* 4H-carborundum, carbon on the silicon site complexed with carbon on the silicon site (C_{Si}–C_{Si}), 4H polytype, charge +1, spin 1/2, on the quasi-cubic site of Si and the quasi-cubic site of Si, about C1 symmetry, nucleus: C with 4 Si at 1.87 to 1.90 Å, 2.92 Å from the atom with the most spin: PBEsol on HSE06 geometries ¹³C isotropic hyperfine parameter a_iso 12.1 MHz, ¹³C anisotropic hyperfine parameter b (A∥ = a + 2b) 5.13 MHz, ∫(ρ↑ − ρ↓) dV over the atom's Voronoi cell 0.047 electrons